DFT results

trigonal CoNiW2P4 (P-3m1) (+4.5% shear strain between [0001] and [1-100]) was studied in r²SCAN, where its mean nearest-neighbour (NN) spacing equals 2.281 Å, its shortest Co–X distance (X in the first shell) equals 2.225 Å and its largest Co–ligand distance in the first coordination shell equals 2.294 Å. Within GGA-PBEsol, monoclinic Ce3LuTe2SeS (Pm) (on the lattice of La3LuTe2SeS) is found to have a mean nearest-neighbour (NN) spacing of 2.892 Å and an avg. NN distance at the Ce site (6 neighbors) of 3.058 Å. CsSbTe2 (R3m) (+3.6% shear strain between [0001] and [11-20]) was studied in HSE, where its mean nearest-neighbour (NN) spacing equals 3.244 Å, its shortest Te–X distance (X in the first shell) equals 3.075 Å and its largest Te–ligand distance in the first coordination shell equals 3.107 Å. brookite TiO2 (Pbca) (+5.4% shear strain between [001] and [100]) was studied in r²SCAN, where its mean nearest-neighbour (NN) spacing equals 1.887 Å, its shortest Ti–X distance (X in the first shell) equals 1.858 Å and its largest Ti–ligand distance in the first coordination shell equals 2.092 Å. Within r2SCAN+D3(BJ), trigonal TaWSn2S8 (P3m1) (on the lattice of TaWV2S8) is found to have a mean nearest-neighbour (NN) spacing of 2.456 Å and an avg. NN distance at the Sn site (6 neighbors) of 2.489 Å. anti-ThCr2Si2-type Gd2BiO2 (+1.5% shear strain between [100] and [001]) was studied in GGA-PBEsol, where its mean nearest-neighbour (NN) spacing equals 2.495 Å, its shortest Bi–X distance (X in the first shell) equals 3.509 Å and its largest Bi–ligand distance in the first coordination shell equals 3.914 Å. tetragonal GdScGa (I4/mmm) (on the lattice of GdScSi) was studied in GGA-PBEsol, where its mean nearest-neighbour (NN) spacing equals 2.914 Å and its avg. NN distance at the Ga site (9 neighbors) equals 2.962 Å. hexagonal Zr2Pt2GaAl (P-6m2) (+4.5% shear strain between [1-100] and [0001]) was studied in r²SCAN, where its mean nearest-neighbour (NN) spacing equals 2.693 Å, its shortest Zr–X distance (X in the first shell) equals 2.916 Å and its largest Zr–ligand distance in the first coordination shell equals 3.044 Å. Within HSE, tetragonal BaSr2Lu2O6 (I4/mmm) (on the lattice of BaSr2Sc2O6) is found to have a mean nearest-neighbour (NN) spacing of 2.165 Å and an avg. NN distance at the Lu site (5 neighbors) of 2.082 Å. monoclinic WV2S2Se4 (Cm) (on the lattice of WMo2S2Se4) was studied in r2SCAN+D3(BJ), where its mean nearest-neighbour (NN) spacing equals 2.416 Å and its avg. NN distance at the V site (6 neighbors) equals 2.436 Å. Within r²SCAN, rhombohedral Cd3SnSeTe3 (R3m) (on the lattice of Mg3SnSeTe3) is found to have a mean nearest-neighbour (NN) spacing of 2.953 Å and an avg. NN distance at the Cd site (6 neighbors) of 2.973 Å. tetragonal Ir5Ni (P4/mmm) (on the lattice of Ir5Pt) was studied in r²SCAN, where its mean nearest-neighbour (NN) spacing equals 2.705 Å and its avg. NN distance at the Ni site (12 neighbors) equals 2.696 Å. rhombohedral Mg3ZnV2O8 (R-3m) (+2.4% uniaxial strain along [0001], other dimensions held) was studied in r²SCAN, where its mean nearest-neighbour (NN) spacing equals 1.903 Å, its shortest Zn–X distance (X in the first shell) equals 2.112 Å and its largest Zn–ligand distance in the first coordination shell equals 2.112 Å. cubic Ga4PBi3 (P-43m) (on the lattice of Ga4AsBi3) was studied in r²SCAN, where its mean nearest-neighbour (NN) spacing equals 2.581 Å and its avg. NN distance at the P site (4 neighbors) equals 2.481 Å. trigonal InGa3As3Sb (P3m1) (on the lattice of InGa3P3Sb) was studied in GGA-PBEsol, where its mean nearest-neighbour (NN) spacing equals 2.436 Å and its avg. NN distance at the As site (4 neighbors) equals 2.462 Å. monoclinic Rb3SiTe3 (C2/m) (on the lattice of K3SiTe3) was studied in GGA-PBEsol, where its mean nearest-neighbour (NN) spacing equals 2.905 Å and its d_avg (Rb site to first-shell neighbours) equals 3.769 Å.